{"compound": "C1 Hf1 N1 Nb1", "space_group": "P3m1", "system": "on the lattice of HfZrCN", "method": "DFT (PBE)", "mean distance to the nearest neighbour [Å]": 2.292, "mean distance from the Nb site to its 6 nearest neighbours [Å]": 2.295}